* Pb2Sn2Te3Se (I4/mmm): PET-OMat-S (machine-learned potential) (remark: doubtful: the cell and its end members may not have kept one structure) mixing enthalpy with respect to P4/mmm PbSnTe2 and P4/mmm PbSnSe2 18.10 meV/atom